Computed values

| Compound | Symmetry | System | Functional | Remark | Result |
|---|---|---|---|---|---|
| diamond cubic silicon | Fd-3m | Bi substitutional (Bi_Si), charge 0, spin 1/2, about Td symmetry, nucleus: Si with 4 Si at 2.36 Å, 3.86 Å from the atom with the most spin, mean of 12 alike | PBEsol on HSE06 geometries | the cell is far too small for this state | spin density integrated over the atom's Voronoi cell 0.009 electrons |
| Si3N4 (amorphous, surface NH2: 4.3 nm⁻², surface NH: 4.3 nm⁻²) | - | etch step (*N)SiF3 + HF(g) → *NH + SiF4(g) (HF breaking the last Si-N back bond; once the site has reacted with 2 HF; the site also has a dative bond to *NH2), target Si starting with three Si–F bonds (1.61, 1.61, 1.63 Å) and two Si–N bonds (1.73, 2.15 Å), 1.73 Å bond severed, in-plane cell area 1.16 nm² | r2SCAN+rVV10 | one patch of a glass that a learned potential made; one site of one small amorphous model; the surface is metastable, as it has a lower form | zero-point contribution to the adsorption energy of the reactant 0.07 eV |